DFT results

According to r²SCAN+rVV10, AgAlGeSe$_4$ (I$\bar{4}$) has a rigidity modulus of 19 GPa and a Young's modulus of elasticity of 49 GPa.